HSE06 gives Hf on Al's site next to Hf on Al's site in rhombohedral LaAlO3 (R-3c) (remark: shallow levels aren't counted) a highest thermodynamically stable charge state of 2 e. r2SCAN predicts that Cu2GaAlSe2S2 (C2) has a single-axis rms displacement u_rms (Cu, 298 K) of 0.123 Å, a single-axis rms displacement u_rms (Ga, 298 K) of 0.093 Å, a single-axis rms displacement u_rms (Al, 298 K) of 0.092 Å, a single-axis rms displacement u_rms (Se, 298 K) of 0.091 Å and a single-axis rms displacement u_rms (S, 298 K) of 0.091 Å. r2SCAN predicts that PtTaZr₂ (P4/mmm) has an electric field gradient Vzz at Pt of -28.6 ×10²¹ V/m² and a platinum electric field gradient (EFG) asymmetry parameter of 0.00. r²SCAN+rVV10 predicts that NpRb₃Sr₂Te₆ (C2/m) has a mean Bader charge on rubidium atoms of 0.78 e, a mean Bader charge on strontium atoms of 1.47 e, a mean Bader charge on neptunium atoms of 1.70 e and a mean Bader charge on tellurium atoms of -1.17 e. r²SCAN+rVV10 with HSE06 band edges gives BP(111)B (F4̄3m) on BaPdS₂(110) (Cmcm) a valence band lineup (BP measured from BaPdS₂) of 0.58 eV and a conduction band lineup (BP measured from BaPdS₂) of 1.32 eV. r²SCAN with spin–orbit coupling predicts that TiAl (Pmma) has a Ti orbital moment for magnetization along the c axis of -0.011 μB. r²SCAN with spin–orbit coupling predicts that Cl₅MnPbTl (C2/c) has a Mn orbital magnetic moment (spin quantization axis along [1 0 0.08]) of 0.005 μB and a μ_orb of Mn (spins ∥ b) of 0.005 μB. r²SCAN+rVV10 gives Ga2Te2Se (Cc) a single-axis rms displacement u_rms (Ga, 298 K) of 0.115 Å, a single-axis rms displacement u_rms (Te, 298 K) of 0.123 Å and a single-axis rms displacement u_rms (Se, 298 K) of 0.110 Å. r2SCAN gives FeLaSi (Pnma) a Néel temperature of 329 K, a T_MFA of 487 K, a Curie–Weiss θ of -352 K, a width of the magnon spectrum of 241 meV, a spin-wave velocity along the fastest direction of 60 km s⁻¹ and a spin-wave velocity along the slowest direction of 39 km s⁻¹. PBE gives Cd₂O₇Re₂ (Fd3̄m) a site-resolved spin magnetic moment of Re of 0.00 μB. r²SCAN+rVV10 gives glassy Se-Sb-S-In (27 at.% Sb, 10 at.% S and 9 at.% In, balance Se) a CN_avg of 2.685. r²SCAN+rVV10 with HSE06 band edges predicts that F-43m SiGe(110) on I-42d MgGeP2(110) (remark: not checked against measurements) has a conduction band lineup (SiGe measured from MgGeP₂) of 0.11 eV.